[PBEsol on HSE06 geometries] HfO2 on Si(001) with a nitrided SiO2 interfacial layer, model's only Hf atom bonded to four O and one N in the amorphous HfO2 in a stack (remark: atoms' shifts narrowly missed their lab check; one small model of the interface; the frozen core made Hf's shifts 21% too large in test molecules): initial-state Hf 4f core-level shift relative to the mean line inside amorphous HfO2 = -0.76 eV